DFT results

NbGaO4 in C2/m, no. 12 (-0.75% (001) biaxial strain) was studied in HSE06, where its calculated direct gap Eg,dir equals 5.457 eV.
VMgCaI6 in P312, no. 149 was studied in LDA, where its calculated VBM–CBM gap equals 1.02 eV.
Within r2SCAN, BiY6O12 in R-3, no. 148 is found to have a volume of 13.9 Å³/atom.
MgCu2HfTe4 in I-42m was studied in r²SCAN+rVV10, where its ΔHf equals -0.49 eV atom⁻¹.
Within MACE-MPA-0+D3(BJ) (machine-learned potential), antiperovskite Sr3SnO in Pm-3m (+1.6% uniaxial strain along [001], other dimensions held) is found to have an elastic strain energy of 1.956 meV per atom and an applied uniaxial stress (σ > 0 for tension) of 1.441 GPa.
SnW3S6Se2 in P3m1, no. 156 was studied in r²SCAN+D3(BJ), where its mass density equals 7.194 g cm⁻³, its average nearest-neighbor distance equals 2.469 Å, its a-axis lattice constant equals 3.300 Å, its unit-cell edge length c equals 24.97 Å and its mean distance d_avg of the 6 nearest atoms from the W site equals 2.466 Å.
Within r2SCAN, K4NaLi3S2Se2 in Fmm2 is found to have an average ε∞ of 3.508 and a directionally averaged long-wavelength refractive index of 1.873.
Ca2SrO3 in Immm, no. 71 was studied in r2SCAN, where its mass density equals 3.778 g cm⁻³, its average nearest-neighbor distance equals 2.331 Å, its a-axis lattice constant equals 3.482 Å, its lattice constant b equals 4.634 Å, its unit-cell edge length c equals 11.76 Å and its mean distance d_avg of the 5 nearest atoms from the Ca site equals 2.293 Å.
Within AM05, thortveitite-type Sc2Ge2O7 in C2/m, no. 12 (remark: doubtful: it includes the strain energy of another functional's geometry) is found to have a ΔHf of -2.56 eV atom⁻¹.
AlBa3O4F in I4/mcm, no. 140 was studied in AK13, where its directionally averaged hole effective mass (harmonic mean) equals 2.292 m₀.
MoSi3C4 in P3m1, no. 156 was studied in MACE-MPA-0 (machine-learned potential), where its K0 equals 190 GPa.
Sn2ZrS2Se4 in P3m1, no. 156 was studied in rVV10, where its volume equals 25.7 Å³/atom.